Computed values

According to r2SCAN+rVV10, a freestanding ZrO$_2$ membrane with (001) faces and 6 cation layers, derived from the polar oIII polymorph (Pca2_1) (P$_s$ along c, 1 × (OH⁻ on the + face, H⁺ on the − face) adsorbed per cell of area 27 Å²) (remark: not checked against measurements) has a mean cation–anion bond length in cation layer 1 (numbered from the positively polarized face) of 2.094 Å, a mean cation–anion bond length in cation layer 2 (numbered from the positively polarized face) of 2.151 Å, a mean cation–anion bond length in cation layer 3 (numbered from the positively polarized face) of 2.149 Å, a mean cation–anion bond length in cation layer 4 (numbered from the positively polarized face) of 2.149 Å, a mean cation–anion bond length in cation layer 5 (numbered from the positively polarized face) of 2.148 Å and a mean cation–anion bond length in cation layer 6 (numbered from the positively polarized face) of 2.110 Å.

At the r2SCAN+rVV10 level, a freestanding HfO$_2$ membrane with (100) faces and 7 cation layers, derived from the tetragonal P42/nmc polymorph (bare slab, Miller indices for a 3.6 × 3.6 × 5.2 Å cell) (remark: not checked against measurements) shows an average bond length in cation layer 1 from the surface (averaged over both surfaces) of 2.105 Å, an average bond length in cation layer 2 from the surface (averaged over both surfaces) of 2.140 Å, an average bond length in cation layer 3 from the surface (averaged over both surfaces) of 2.101 Å and an average bond length in cation layer 4 from the surface (averaged over both surfaces) of 2.165 Å.

According to r2SCAN+rVV10, a free-standing (111) film of 4 cation layers cut from polar orthorhombic (Pca21) Hf0.5Zr0.5O2 (polar axis c, Hf and Zr in alternate planes, 1×2 cell, with 1 × (O²⁻ added on the positive face and O²⁻ taken off on the negative face) per 91 Å² cell) (remark: not checked against measurements) has a mean cation–anion bond length in cation layer 1 (numbered from the positively polarized face) of 2.105 Å, a mean cation–anion bond length in cation layer 2 (numbered from the positively polarized face) of 2.137 Å, a mean cation–anion bond length in cation layer 3 (numbered from the positively polarized face) of 2.138 Å and a mean cation–anion bond length in cation layer 4 (numbered from the positively polarized face) of 2.113 Å.